DFT results

PET-OMAD-S (machine-learned potential) gives Al3RuHf2 (R-3m) (remark: without LO-TO splitting) a top zone-centre optical mode of 474 1/cm.
GGA-PBEsol predicts that InAlPAs (Pmm2) (-0.75% uniaxial strain along [001]) has a calculated energy gap of 0.87 eV.
GGA-PBEsol predicts that Ta3Te (Pm-3n) has an average volume per atom of 18.0 A^3/atom.
rev-vdW-DF2 predicts that Li (Im-3m) (+2.4% uniaxial strain along [001]) has an average DOS within approximately ±0.2 eV of the Fermi level of 0.485 states/eV per atom, an average Fermi velocity of 8.278 10⁵ m/s, a strain energy of -0.120 meV per atom and a uniaxial stress (tension positive) of -0.036 GPa.